Calculated properties

NiKCsCl5 (Imm2, no. 44) by r2SCAN+rVV10 (remark: doubtful: the cell and its end members may not have kept one structure) → ΔH_mix relative to K2NiCl5 (I4mm) and Cs2NiCl5 (I4mm) 12.54 meV/atom